Computed values

Hf<sub>0.5</sub>Zr<sub>0.5</sub>O<sub>2</sub>:Se in the polar Pca21 orthorhombic phase, 6.25% anion-site substitution, zero stress, single Hf<sub>16</sub>Zr<sub>16</sub>O<sub>60</sub>Se<sub>4</sub> SQS, single domain, axis 1 ∥ long axis, axis 3 ∥ P (fluorite reference) by LDA (remark: not checked against measurements) -> piezoelectric tensor component e<sub>33</sub> -1.29 C/m², piezoelectric tensor component e<sub>31</sub> -0.87 C/m², piezoelectric tensor component e<sub>32</sub> -2.32 C/m², piezoelectric tensor component e<sub>15</sub> -0.21 C/m², piezoelectric tensor component e<sub>24</sub> 0.59 C/m²
OH-terminated amorphous InGaZnO<sub>4</sub> (6.9 OH nm⁻²), band of the O-H stretch of hydrogen-bonded OH bonded to Si (one mode per cell) at the reacting site after the step O-SiH3* + H2O → O-SiH2(OH)* + H2 (earlier: SiH3(NiPr2) binds at O-H and loses NiPr2 as HNiPr2), 1.2 nm² per periodic cell by r2SCAN+rVV10 (remark: not checked against measurements; one small patch, and a learned potential made the glass; the product may have lower forms) -> out-of-plane IR intensity per cell 17 km/mol
monoclinic HfO<sub>2</sub>, Nb-on-Hf substitution complexed with a Si-on-Hf substitution, net spin moment: 0 μB for charge +1, 1 μB for charge 0 by DD-r2SCAN -> total mass-weighted distortion ΔQ (+1/0) 1.44 amu^½ Å, maximum atomic displacement between charge states +1 and 0 0.12 angstrom
In-Ga-Zn oxide (amorphous, 3:2:1 metal atomic ratio), Ga atom (with a share of the trapped electrons; neighbours O at 1.88, 1.91 and 1.98 Å; nearest metal In at 2.63 Å; 1.59 Å from the defect) at an O vacancy holding one H (charge -1; as H on metal; the missing O was bonded to 2 In, 1 Ga and 1 Zn; nearest metals Ga at 1.6 Å, In at 2.1 Å, In at 2.2 Å, Zn at 2.9 Å and Zn at 3.0 Å) by r2SCAN ΔSCF (remark: not checked against measurements; a learned potential made the glass; it may ionize in a larger cell; metals trap two of the electrons, and in HSE06 such forms are almost never as stable as charge +1; without the cell's charged background, about 0.2 eV higher per unit of positive charge) -> Ga 2p core-level binding energy shift relative to the Ga average in the defect-free film -0.72 eV
low-cristobalite SiO<sub>2</sub> (101) facet terminated by single silanols at 4.9/nm², Cu atom (in CuH3N2; bonded to N, and to O of the surface) of the adsorbed product of the step O-Cu(hfac)* + N2H4 → O-Cu(NHNH2)* + Hhfac (earlier: Cu(hfac)2 binds at O-H and loses hfac as Hhfac), θ = 0.61 nm⁻² by r2SCAN on r2SCAN+rVV10 geometries (remark: the product may have lower forms) -> ground-state partial charge on Cu from Bader analysis 0.63 e, QTAIM charge of Cu in the presence of the core hole, including the hole's charge 1.30 e, ground-state spin moment on the copper atom 0.12 μB, spin moment on the copper atom in the core-hole final state 0.02 μB, gain in QTAIM electron population of the adsorbate due to the core hole (exaggerates the charge transfer) 0.16
Co (Fm-3m), Br trapped at a vacancy, ferromagnetic, Br next to 12 Co, including the vacancy's formation, Br taken from Br2 gas by RPBE (remark: not checked against measurements) -> energy of solution ΔE<sub>sol</sub> (ZPE not included) 3.12 eV, ZPE-corrected solution energy 3.13 eV
h-BN (P6<sub>3</sub>/mmc), Be-on-B substitution complexed with a N monovacancy, at the measured lattice, charge -1, spin 1/2, about C2v symmetry, nucleus: B with 2 N at 1.47 to 1.52 Å, with the most spin, mean of 2 alike by r2SCAN on HSE06 geometries (remark: in a test radical the isotropic part was over 25% off the all-electron value) -> ¹¹B isotropic HFCC 33.8 MHz, dipolar hyperfine coupling T of ¹¹B (A∥ = a<sub>iso</sub> + 2T) 18.6 MHz
an extra Co atom in amorphous Nb2O5, charge +3, Fermi level at mid-gap, mean over cells' lowest sites by DD-PBE0 on r2SCAN geometries (remark: not checked against measurements; a learned potential made the glass; the glass settled further in some cells) -> solution energy relative to an isolated Co atom -5.76 eV
clean iridium (111) surface, ordered monolayer of the alkyne C12H5F17 (R-C≡CH → RCC* + ½ H2, R = 1H,1H,2H,2H-perfluorodecyl), 3.14 molecules/nm², 2 per cell by BEEF-vdW on rev-vdW-DF2 geometries (remark: not checked against measurements; a thicker slab probably binds a little more strongly) -> average reaction energy per adsorbate (uncoated surface and gas as reference, negative = favourable) -2.14 eV
H-terminated Si(111) (one H per top Si atom) with 3.5 HCl per nm² adsorbed, reaction HCl(g) → HCl(surface, split or whole), 1.15 nm² slab cell by rev-vdW-DF2//r2SCAN+rVV10 (remark: r2SCAN+rVV10 missed its lab check on metals; a rebuilt layer, which a real surface needn't reach) -> mean reaction energy between 2.6 nm⁻² and this coverage -0.77 eV
unsupported (10-10) nanosheet of 6 cation layers taken from the wurtzite polymorph of ZnO (P6_3mc), bare 2×1 supercell of 34 Å² with 1 Ca substituting for Zn, dopants in cation layer 2 from the surface by r2SCAN on r2SCAN+rVV10 geometries (remark: the same calculation in r2SCAN+rVV10 missed its lab check) -> Ca segregation energy relative to the film center, negative when favorable 0.011 eV per Ca
gaseous YCl3(NHMe2), name: trichloro(dimethylamine)yttrium by G0W0@ωB97X-D3(BJ)//ωB97X-D3(BJ) (remark: not checked against measurements) -> electron binding energy of occupied level 7, numbered downward from the highest with degenerate levels taken together 15.5 eV, electron binding energy of occupied level 8, numbered downward from the highest with degenerate levels taken together 16.8 eV, electron binding energy of occupied level 9, numbered downward from the highest with degenerate levels taken together 17.3 eV, electron binding energy of occupied level 10, numbered downward from the highest with degenerate levels taken together 18.5 eV, electron binding energy of occupied level 11, numbered downward from the highest with degenerate levels taken together 22.6 eV, electron binding energy of occupied level 12, numbered downward from the highest with degenerate levels taken together 23.5 eV
monoclinic Ga<sub>2</sub>O<sub>3</sub>, Al-on-Ga substitution complexed with a Hf-on-Ga substitution, charge +1, on the Ga site with 6 O at 1.94 to 2.07 Å, atom: Al with 6 O at 1.86 to 2.04 Å, part of the defect by HSE06 ΔSCF on r2SCAN geometries (remark: such values missed their lab check, which had only other elements) -> Al 2p core-level shift with respect to Al_Ga in the 0 charge state 0.49 eV
gaseous Mo(C6H8N)3 (C6H8N has SMILES Cc1ccc(C)[n-]1), from the crystal, s.g. P21/c, 8 f.u./primitive cell by rev-vdW-DF2 -> dipole moment μ 5.15 D, average molybdenum–nitrogen bond length 2.216 angstrom, average molybdenum–carbon bond length 2.304 angstrom
amorphous SiO2 on monolayer MoS2, O atom (bonded to 1 H at 1.38 Å and 1 Si at 1.55 Å with an angle of 134°; 0.0 Å from the defect's centre; 1.5 Å into the amorphous SiO2 from the interface) at an O dangling bond (backed by one Si) (charge -1; 1.5 Å into the amorphous SiO2 from the interface) in a stack by HSE06 ΔSCF on HSE06+D3(BJ) geometries (remark: atoms' shifts narrowly missed their lab check; one small model of the interface) -> core-level shift (CLS) of O 1s from its mean binding energy inside the pristine (defect-free) amorphous SiO<sub>2</sub> -4.21 eV
4H-SiC (P6<sub>3</sub>mc), P-on-Si substitution complexed with a Si monovacancy, hk configuration on the Si sublattice, M = 3 μB (q = 0) and 2 μB (q = -1), metastable geometry in the -1 charge state by HSE06 (remark: the spin is unsure; such values missed their lab check) -> ΔE<sub>rel</sub> at q = 0, initial geometry q = -1 0.28 eV, dimensionless Huang–Rhys coupling constant S for the defect relaxing in charge state 0 from its charge -1 geometry 4.1, accepting-mode phonon energy ħΩ for charge state 0, along the 0/-1 configuration coordinate 58 meV, ΔE<sub>rel</sub> at q = -1, initial geometry q = 0 0.27 eV, dimensionless Huang–Rhys coupling constant S for the defect relaxing in charge state -1 from its charge 0 geometry 3.9, accepting-mode phonon energy ħΩ for charge state -1, along the 0/-1 configuration coordinate 57 meV
A-La<sub>2</sub>O<sub>3</sub>, Al-on-La substitution complexed with a Hf-on-La substitution, charge -1, C1 symmetry, local vibrational mode: the 3rd highest of 4 found about its light atoms, mostly of atoms other than the defect's Al by RPBE at r2SCAN's lattice (remark: its lab check passed, but had no case like this) -> vibrational frequency in the harmonic approximation 642 cm^-1
the reaction Hf(N(CH3)2)2(NH2)(Cp)* → Hf(HN(CH3)2)(N(CH3)2)Cp(NH)* on Hf/N-terminated HfN(100) by harmonic transition-state theory on RPBE//rev-vdW-DF2 (remark: a much lower path may exist) -> log10 of the forward rate constant in s⁻¹ at 200 °C -1.1, log10 of the forward rate constant in s⁻¹ at 300 °C 1.5, log10 of the forward rate constant in s⁻¹ at 400 °C 3.3, 300 °C reverse rate constant, log10(k/s⁻¹) 5.8
(OH + H)/GaAs(110) at full coverage (one OH atop each surface Ga, one H atop each surface As), band of the antisymmetric Si-C stretch of CH3 bonded to Si (mixed with the rock of CH3 bonded to Si; 2 modes per cell) at the reacting site after the step O-H* + SiMe3(NMe2) → O-SiMe3* + HNMe2, 1.4 nm² per periodic cell by PBEsol (remark: not checked against measurements; the product may have lower forms) -> out-of-plane IR intensity per cell 0.0 km/mol
P21/c HfO<sub>2</sub> with 3.12% of the cations replaced by Ba and 3.12% by W, fully relaxed, single Hf<sub>30</sub>BaWO<sub>64</sub> SQS by r2SCAN+rVV10 (remark: not checked against measurements) -> short lattice constant of the pseudocubic cell 5.112 angstrom, intermediate pseudocubic lattice parameter 5.206 angstrom, largest pseudocubic lattice parameter 5.251 angstrom
(111)-oriented CoSi<sub>2</sub> with a bare surface ending in the atomic planes Si, Co, Si, I atom (in I3Ti; bonded to Ti, and to Co of the surface) of reacted TiI4 (split into I3Ti (on Co and Si) and I (on Co and Si)), θ = 0.91 nm⁻² by r2SCAN+rVV10 (remark: other products may be lower) -> r(I-Ti) 2.84 angstrom, I(adsorbate)-Co(surface) bond distance 2.66 angstrom, vertical distance above the highest heavy atom of the adsorbate-free surface 2.2 angstrom
AlP (F-43m) with Sn on 6.25% of the Al sites (1.5×10²¹ cm⁻³), periodic array of neutral dopants, at the undoped r2SCAN lattice, no spin-orbit coupling by HSE06 on r2SCAN geometries (remark: this method missed its lab check) -> theoretical Δ(E<sub>C</sub> − E<sub>V</sub>) of the pristine host with the same density n of jellium-compensated electrons -0.074 eV, electron optical mass in the jellium-doped pure host at equal carrier density 0.433 m_e, unscreened plasma energy E<sub>p</sub> of the undoped host with an equal conduction-electron density on a uniform positive background 2.20 eV
In–O bond cleavage in the indium silicate cluster model [In(OH)<sub>3</sub>–OSi(OH)<sub>3</sub>]⁻ by aqueous HCl, with 3 extra waters treated explicitly, 1 mol L⁻¹ preassembled etchant, metal first coordinates the incoming group by r2SCAN-D4/SMD//B3LYP-D4 (remark: this method missed its lab check; the metal has fewer neighbors than in many solids, so may react far more easily than its film; the metal may hold too few waters; ωB97M-V's barriers on metals are below measured ones; forms with a further bridge, which can be much lower, were left out) -> overall free-energy barrier ΔG‡ (25 °C, largest climb from the reactants or any earlier minimum) 19.2 kJ/mol, common logarithm of the transition-state theory (TST) rate per bond per second with 1 molar pre-associated etchant at 25 °C 9.4
cubic Cu (Fm-3m), Ti_Cu–F_Cu defect pair, supercell, N<sub>sites</sub> = 108 by PBEsol on rescaled r2SCAN geometries (remark: the same calculation in r2SCAN missed its lab check on indium's pairs in Cu and Ag) -> binding energy of the lowest-energy configuration found (positive = attractive) 0.767 eV